DFT results

ordered Hf0.5Zr0.5O2 (Pc, No. 7), Al_Zr-N_O complex, polar orthorhombic phase, Hf and Zr in alternate (001) planes, charge +1, spin 1/2, on the O site with 1 Hf and 2 Zr at a mean 2.11 Å, about C1 symmetry, nucleus: Hf with 6 O at 2.03 to 2.20 Å and 1 N at 2.34 Å, 2.34 Å from the atom with the most spin by HSE06 (remark: the isotropic part lacks core polarization) → ¹⁷⁷Hf principal hyperfine coupling constant (smallest in magnitude) -15.1 MHz, intermediate-magnitude principal value of the ¹⁷⁷Hf hyperfine tensor -15.2 MHz, ¹⁷⁷Hf principal hyperfine coupling constant (largest in magnitude) -17.1 MHz
baddeleyite-type hafnium oxide, Nb_Hf-Sc_Hf complex, charge -1, spin 1/2, about C1 symmetry, nucleus: Hf with 7 O at 2.05 to 2.25 Å, 3.4 Å from the atom with the most spin by HSE06 (remark: hardly checked against measurements for such a metal; the isotropic part lacks core polarization) → ¹⁷⁷Hf principal hyperfine coupling constant (smallest in magnitude) 4.76 MHz, intermediate-magnitude principal value of the ¹⁷⁷Hf hyperfine tensor 5.49 MHz, ¹⁷⁷Hf principal hyperfine coupling constant (largest in magnitude) 6.69 MHz